Computed values

cuprite Cu2O (111) with a β-Zr2N2S (0001) overlayer was studied in r2SCAN+rVV10, where its work of separation equals 1.37 J/m2, its shortest interatomic distance across the interface equals 1.94 Å and its interface dipole Δ equals -0.21 eV. a Bi (0001) coating on Ta3N5 (110) was studied in r2SCAN+rVV10 (remark: this method failed its lab check), where its work of separation equals 0.48 J/m2 and its work of adhesion Wad (at most 2γ_metal) equals 0.48 J/m2. Au(111) on Y2SiO5(−111) (X2 oxyorthosilicate structure) was studied in r2SCAN+rVV10 (remark: this method failed a lab check: a work of adhesion's change between two substrates), where its work of separation equals 0.82 J/m2, its work of adhesion Wad (at most 2γ_metal) equals 0.82 J/m2 and its contact angle (CA) equals 109 deg. Within r2SCAN+rVV10, Bi(0001) on Pd2Si(10−11) (Fe2P structure) is found to have a work of separation of 1.10 J/m2, a contact angle (CA) of 0 deg and a vertical distance across the interface of 1.89 Å. Within r2SCAN+rVV10, Fm-3m ZrC(100) on P-3m1 La2O3(0001) (remark: this method failed a lab check: work of separation) is found to have a work of separation of 1.39 J/m2. hexagonal Cd (10-11) with a hexagonal MnBi (10-10) overlayer was studied in r2SCAN+rVV10, where its work of separation equals 1.18 J/m2, its shortest interatomic distance across the interface equals 2.88 Å and its contact potential difference equals 0.29 eV. Within r2SCAN+rVV10, tetragonal CsAgO (110) with a monoclinic V2O5 (001) overlayer is found to have a work of separation of 0.66 J/m2, a shortest interatomic distance across the interface of 2.68 Å and an interface dipole Δ of 4.22 eV. zinc-blende AlSb (110) with a fcc Cu (110) overlayer was studied in r2SCAN+rVV10 (remark: this method failed a lab check: work of separation), where its work of separation equals 2.20 J/m2. orthorhombic Rb2Se3 (010) with a tetragonal BaSrTi2O6 (110) [perovskite (100)] overlayer was studied in r2SCAN+rVV10, where its work of separation equals 0.79 J/m2 and its shortest interatomic distance across the interface equals 2.72 Å. Within r2SCAN+rVV10, Fd-3m YPt2(100) on P-421c Pd4S(100) is found to have a work of separation of 3.53 J/m2, a shortest interatomic distance across the interface of 2.66 Å and a contact potential difference of -0.41 eV. F-43m BAs(110) on Fm-3m CaS(100) was studied in r2SCAN+rVV10, where its work of separation equals 0.33 J/m2, its shortest interatomic distance across the interface equals 2.01 Å and its interface dipole Δ equals 1.24 eV. Within r2SCAN+rVV10, rhombohedral MoS2 (0001) with a hexagonal ScAl3C3 (10-10) overlayer is found to have a work of separation of 0.50 J/m2, a shortest interatomic distance across the interface of 2.47 Å and an interface dipole Δ of -0.67 eV.